DFT results

Within HSE12, the (010) surface of Ag2HgGeSe3Te [Cm] (8.4 Å film) is found to have an ionization energy of 6.41 eV.
the ordered K₀.₅Na₀.₅C (010) surface [Pnma] (8.2 Å thick) was studied in DFT-PBEsol, where its calculated band gap equals 3.60 eV.
A Zn(Ge) center in AlFe₆Ge [P4/mmm] (1 of 4 replaced) was studied in DFT-r2SCAN, where its substitution energy equals 0.23 eV.
Hf₃N₄Sc [Pm3̄m] was studied in rev-vdW-DF2, where its density of states within about 0.4 eV of the Fermi level equals 0.286 states/eV per atom.